{"formula": "In₂SeS", "sg": "Cm, no. 8", "case": "two-dimensional (2D) nanosheet, 1-layer", "xc": "HSE06@PBE", "ionization potential [eV]": 6.6}
{"formula": "Ga₂NP", "sg": "Pmn2₁, no. 31", "case": "(100) facet, 3.5 Å thin film", "xc": "PBE+D4", "ionization potential [eV]": 5.6}
{"formula": "Al₅P₃As₂", "sg": "R3m, no. 160", "case": "(11-20) facet, 7.9 Å thin film", "xc": "TPSS", "ionization potential [eV]": 5.6}
{"formula": "BiSeCl", "sg": "Pnma", "case": "(001) surface, 11.2 Å film", "xc": "HSE06@PBE", "ionization potential [eV]": 6.4}
{"formula": "SrCuP", "sg": "P6₃/mmc, no. 194", "case": "(11-20) facet, 4.1 Å thin film", "xc": "r²SCAN", "ionization potential [eV]": 3.4}
{"formula": "Cd₂SeTe", "sg": "R3m, no. 160", "case": "(11-20) facet, 4.5 Å thin film", "xc": "optB88-vdW", "ionization potential [eV]": 5.7}
{"formula": "BiSbSeTe₂", "case": "neutral vacant tellurium site (site 4 of 4) in a sheet, 20 atoms per supercell", "xc": "HSE06@PBE", "remark": "doubtful", "ionization potential [eV]": 4.9}
{"formula": "wurtzite ZnSe", "sg": "P63mc", "case": "(11-20) surface, 11.9 Å film", "xc": "PBE+D3(BJ)", "ionization potential [eV]": 5.8, "observed": "ZnSe (F-43m): ionisation energy 6.76 eV"}
{"formula": "Cu₄OS", "sg": "P-43m, no. 215", "case": "(110) facet, 9.6 Å thin film", "xc": "LAK", "ionization potential [eV]": 5.3}
{"formula": "BiSbS3", "sg": "C2/m", "case": "sheet, 1 layer", "xc": "PBE+D3(BJ)", "ionization potential [eV]": 6.3}
{"formula": "MgZnTe₂", "sg": "P3m1, no. 156", "case": "(11-20) facet, 6.7 Å thin film", "xc": "PBE0@PBE", "ionization potential [eV]": 6.5}
{"formula": "KBiS₂", "sg": "R-3m, no. 166", "case": "(11-20) facet, 4.2 Å thin film", "xc": "GGA-PBE", "ionization potential [eV]": 4.5}
{"formula": "InGaNSb", "sg": "P3m1, no. 156", "case": "(11-20) facet, 3.9 Å thin film", "xc": "RPBE+D3", "ionization potential [eV]": 4.7}
{"formula": "wurtzite AlP", "sg": "P63mc", "case": "(10-10) surface, 10.0 Å film", "xc": "HSE", "ionization potential [eV]": 6.2}
{"formula": "GaAlPSb", "sg": "R3m, no. 160", "case": "(11-20) facet, 4.2 Å thin film", "xc": "r²SCAN", "ionization potential [eV]": 5.7}
{"formula": "Sb2S3", "sg": "R-3m", "case": "sheet, 1 layer", "xc": "PBE+D3(BJ)", "ionization potential [eV]": 5.8}
{"formula": "Ge₂Si₃", "sg": "C2/m, no. 12", "case": "(001) facet, 16.0 Å thick hydrogen-passivated film", "xc": "PBE0@PBE", "ionization potential [eV]": 5.3}
{"formula": "InGaSe3", "sg": "R3c", "case": "(11-20) surface, 13.6 Å film", "xc": "r²SCAN", "ionization potential [eV]": 6.1}
{"formula": "SnS₂", "case": "neutral vacant sulfur site in a sheet, 36 atoms per supercell", "xc": "GGA-PBE", "remark": "doubtful", "ionization potential [eV]": 5.9}
{"formula": "MgCdZn2O4", "sg": "P3m1", "case": "(11-20) surface, 6.6 Å film", "xc": "GGA-PBEsol", "ionization potential [eV]": 5.9}
{"formula": "GaSb", "case": "(110) facet, 4.3 Å thin film", "xc": "SCAN", "ionization potential [eV]": 4.9, "observed": "ionisation energy 4.76 eV (single crystal, (110) face, photoelectric threshold)"}
{"formula": "wurtzite SiGe", "sg": "P63mc", "case": "(10-10) surface, 10.2 Å film, hydrogen-capped", "xc": "GGA-PBEsol", "ionization potential [eV]": 4.4}
{"formula": "Hf₂ZrSe₆", "sg": "R-3, no. 148", "case": "two-dimensional (2D) nanosheet, 1-layer", "xc": "HSE06@PBE", "ionization potential [eV]": 5.9}
{"formula": "Janus SnSSe", "sg": "P3m1", "case": "sheet, 4 layers", "xc": "DFT-LDA", "remark": "doubtful", "ionization potential [eV]": 5.8}